DFT results

At the MACE-MPA-0 (machine-learned potential) level, Li2Ca4PNSe2 in I4/mmm (remark: doubtful: the cell and its end members may not have kept one structure) shows an energy of mixing from LiCa2NSe and LiCa2PSe in the P4/mmm structure of -13.21 meV/atom.